Simulation summary

According to r2SCAN, the barium calcium gallium oxide BaCa5Ga2O2 (I4/mmm, No. 139) (remark: doubtful: the cell and its end members may not have kept one structure) has a ΔE_mix vs. Pm-3m Ca3GaO and Pm-3m Ba3GaO of 35.84 meV atom⁻¹.